Simulation summary

formula	symmetry	functional	result
Sr2IrZn3Ge4	P-4m2	r2SCAN	shortest Ir–Ge bond length 2.53 Å; shortest Zn–Ge bond length 2.53 Å; shortest Sr–Zn bond length 3.32 Å
inverse Heusler Fe₂RuSi	-	r2SCAN	Fe–Fe nearest-neighbor distance 2.50 Å; shortest Fe–Ru bond length 2.50 Å; shortest Fe–Si bond length 2.50 Å
Li₂P₂Ra	#139	r2SCAN	P–P nearest-neighbor distance 2.31 Å; shortest Li–P bond length 2.66 Å; shortest Li–Ra bond length 3.39 Å
orthorhombic perovskite BaCeO₃	#62	r2SCAN	shortest Ce–O bond length 2.25 Å; shortest Ba–O bond length 2.69 Å
AmKMo₂O₈	#15	r2SCAN	shortest Mo–O bond length 1.74 Å; shortest Am–O bond length 2.34 Å; shortest K–O bond length 2.78 Å
As₄HfNi₃PdTi₂	#6	r2SCAN	shortest Ni–As bond length 2.31 Å; shortest Pd–As bond length 2.50 Å; shortest Ti–As bond length 2.50 Å; shortest Hf–As bond length 2.71 Å
RbAu(SeO4)2	P-1	r2SCAN	shortest Se–O bond length 1.61 Å; shortest Au–O bond length 1.99 Å; shortest Rb–O bond length 2.96 Å
MoTa₂Ti₆	#147	r2SCAN	shortest Ti–Mo bond length 2.66 Å; shortest Ti–Ta bond length 2.74 Å